Calculated properties

formula & symmetry & system & lab value & theory & remark & result \\
\hline
In$_{4}$Te$_{2}$SeS & R3m, No. 160 & (0001) plane strained biaxially by +1.5% & - & rVV10 & - & average volume per atom 33.3 Å3/atom \\
CdRb$_{4}$As$_{2}$ & R$\bar{3}$m, No. 166 & - & - & evGW@r2SCAN & - & calculated lowest direct bandgap 1.862 eV \\
In$_{5}$Pt$_{2}$Hf$_{4}$ & P2/m, No. 10 & - & - & PBEsol & - & formation energy -0.52 eV atom⁻¹ \\
Al$_{2}$NiPt & P4/mmm, No. 123 & ordering with P4/mmm symmetry, 33% of pairs unlike & - & PBEsol & - & calculated energy gap 0.00 eV \\
VPrOSe$_{2}$ & C2/m, No. 12 & (001) plane strained biaxially by -0.5% & - & PBEsol & - & net magnetic moment μ 0.80 Bohr magnetons per atom \\
GeS & P21/m & - & GeS (orthorhombic, Pnma): formation enthalpy = -69 kJ/mol & TM & doubtful: it includes the strain energy of another functional's geometry & formation energy -0.31 eV atom⁻¹ \\
MnCo3Pd & Imm2 & - & - & v2-sregTM & - & electronic DOS in a window of about ±0.2 eV centered on the Fermi energy 1.194 states/eV per atom; spin polarisation in the vicinity of the Fermi level -15.31 %; max. atomic spin moment m$_{s}$ 1.788 μ_B \\
Mn$_{8}$CrVHf$_{6}$ & I4/mmm, No. 139 & keeping the Ti$_{6}$VCrMn$_{8}$ lattice & - & PBEsol & - & ⟨d$_{NN}$⟩ 2.490 angstrom; average distance from the Hf site to its first coordination shell 2.669 angstrom \\
ScSiSe$_{3}$ & R$\bar{3}$, No. 148 & - & - & HSE06+D3 & - & calculated lowest direct bandgap 2.204 eV \\
TaW2Mo13 & P4/mmm & - & - & LDA (VWN) & doubtful & electronic DOS in a window of about ±0.4 eV centered on the Fermi energy 0.601 states/eV per atom \\
Al$_{4}$CuCo$_{2}$Ru & R$\bar{3}$m, No. 166 & - & - & MACE-MPA-0 (machine-learned potential) & - & elastic stiffness coefficient c$_{44}$ 65.56 GPa; Poisson's ratio (Hill) 0.304; speed of sound (longitudinal, polycrystalline) 6.486 km/s; v$_{t}$ (polycrystal) 3.440 km/s; θ$_{D}$ from the mean sound velocity 493.5 K \\
Au$_{2}$NaK$_{3}$As$_{2}$ & Pm, No. 6 & external pressure of 8 GPa & - & PET-OMAD-S (machine-learned potential) & - & average volume per atom 22.1 Å3/atom \\
TlSeO$_{2}$F & P2$_{1}$/m, No. 11 & - & - & SOGGA11 & - & directionally averaged hole effective mass (harmonic mean) 2.073 m₀ \\
Ni$_{2}$MnP & P4/mmm, No. 123 & - & - & PBEsol+DMFT & - & largest long-lived d-shell local moment in the paramagnetic state 2.879 μ_B; maximum equal-time d-shell moment 3.192 μ_B \\
Al$_{4}$Mo$_{3}$ & I4/mmm, No. 139 & - & - & r2SCAN & - & formation energy -0.20 eV atom⁻¹ \\
strontium superoxide & C2/c, No. 15 & under +2.4% shear between [100] and [010] & - & LDA & - & electronic DOS in a window of about ±0.2 eV centered on the Fermi energy 0.999 states/eV per atom; strain-induced change in total energy 0.495 meV atom⁻¹; shear stress 0.639 GPa \\
ErKS$_{2}$ & P6$_{3}$/mmc, No. 194 & - & - & HSE06 & - & directionally averaged hole effective mass (harmonic mean) 0.625 m₀; max. atomic spin moment m$_{s}$ 2.998 μ_B \\
Ge$_{3}$As$_{2}$Sb & C2/m, No. 12 & (001) plane strained biaxially by +3% & - & r2SCAN+D3(BJ) & - & average volume per atom 26.3 Å3/atom \\
trimanganese silicide & P6$_{3}$/mmc, No. 194 & - & - & MACE-MPA-0 (machine-learned potential) & not the ground state & VRH shear modulus G 31.39 GPa; VRH-averaged elastic modulus E 88.18 GPa; elastic stiffness coefficient c$_{11}$ 200.3 GPa; elastic stiffness coefficient c$_{12}$ 171.8 GPa; elastic stiffness coefficient c$_{13}$ 82.11 GPa; elastic stiffness coefficient c$_{33}$ 314.4 GPa \\
CoPt2Pd & P4/mmm & - & - & PET-OMat-S (machine-learned potential) & - & average volume per atom 14.4 Å3/atom \\
InSbTe$_{2}$ & R3m, No. 160 & - & - & LDA & - & formation energy -0.13 eV atom⁻¹ \\
NaPb3Ta2O9 & P-3m1 & - & - & PBEsol & - & average volume per atom 13.7 Å3/atom \\
Ru2As3N & Pm & - & - & HSE06 & doubtful: it includes the strain energy of another functional's geometry & formation energy -0.10 eV atom⁻¹ \\
Al$_{3}$Co$_{3}$Ti$_{2}$ & P4mm, No. 99 & - & - & MACE-MPA-0 (machine-learned potential) & - & formation energy -0.39 eV atom⁻¹ \\